{"compound": "Sc4Co2NiZn", "space_group": "R-3m", "method": "HSE06", "single-crystal elastic constant C33 [GPa]": 195.5, "single-crystal elastic constant C44 [GPa]": 50.18, "Poisson's ratio νH in the Hill approximation": 0.295, "vL (polycrystal) [km s⁻¹]": 5.777, "polycrystalline transverse sound velocity [km s⁻¹]": 3.115, "ΘD (elastic) [K]": 411.2}
{"compound": "TlHBr2", "space_group": "I4/mcm", "method": "GGA-PBEsol", "single-crystal elastic constant C33 [GPa]": 18.57, "single-crystal elastic constant C44 [GPa]": 6.76, "Poisson's ratio νH in the Hill approximation": 0.326, "vL (polycrystal) [km s⁻¹]": 2.214, "polycrystalline transverse sound velocity [km s⁻¹]": 1.125, "ΘD (elastic) [K]": 125.6}
{"compound": "SrCaMgH6", "space_group": "P3m1", "method": "HSE06", "single-crystal elastic constant C33 [GPa]": 95.34, "single-crystal elastic constant C44 [GPa]": 40.12, "Poisson's ratio νH in the Hill approximation": 0.187, "vL (polycrystal) [km s⁻¹]": 6.241, "polycrystalline transverse sound velocity [km s⁻¹]": 3.873, "ΘD (elastic) [K]": 567.3}
{"compound": "Li2BaCrO4", "space_group": "I-42m", "method": "GGA-PBEsol", "single-crystal elastic constant C33 [GPa]": 118.4, "single-crystal elastic constant C44 [GPa]": 22.91, "highest spin magnetic moment among all atomic sites [μB]": 1.543, "Poisson's ratio νH in the Hill approximation": 0.340, "vL (polycrystal) [km s⁻¹]": 5.317, "polycrystalline transverse sound velocity [km s⁻¹]": 2.620}
{"compound": "TlSbF6", "space_group": "R-3m", "system": "started as C2/m", "method": "HSE06", "single-crystal elastic constant C33 [GPa]": 20.78, "single-crystal elastic constant C44 [GPa]": 4.24, "relative energy E_rel (reference: R-3m structure) [meV/atom]": 0.00, "Poisson's ratio νH in the Hill approximation": 0.341, "vL (polycrystal) [km s⁻¹]": 2.103, "polycrystalline transverse sound velocity [km s⁻¹]": 1.034}
{"compound": "SnBr2", "space_group": "P-3m1", "method": "vdW-DF-C09", "single-crystal elastic constant C33 [GPa]": 24.74, "single-crystal elastic constant C44 [GPa]": 11.50, "Poisson's ratio νH in the Hill approximation": 0.308}
{"compound": "Au2AlGaO4", "space_group": "R-3m", "system": "using the Ag2AlGaO4 cell parameters", "method": "HSE12s", "single-crystal elastic constant C33 [GPa]": 512.2, "single-crystal elastic constant C44 [GPa]": 35.74, "Poisson's ratio νH in the Hill approximation": 0.330, "vL (polycrystal) [km s⁻¹]": 5.408, "polycrystalline transverse sound velocity [km s⁻¹]": 2.727, "ΘD (elastic) [K]": 404.8}
{"compound": "V2GaSi", "space_group": "P63/mmc", "method": "r²SCAN", "single-crystal elastic constant C33 [GPa]": 199.1, "single-crystal elastic constant C44 [GPa]": 128.0, "Poisson's ratio νH in the Hill approximation": 0.337}